Simulation summary

Compound & Case & Functional & Remark & Chain tilt with respect to the substrate normal [°] \\
\hline
bare rutile SnO2(110) & ordered monolayer of the sulfonic acid C12H26O3S (R-SO3H → RSO3* + H*, R = dodecyl, H* on a surface anion), 2.33 molecules per nm², 1 per cell & rev-vdW-DF2 & this kind of calculation missed its lab check; sensitive to the slab's thickness; such tilts were far too large & 65 \\